DFT results

Compound  Space group  Functional  Remark  Static dielectric constant κ
MgSiPAs  I212121  DFT (PBEsol)  doubtful  12.0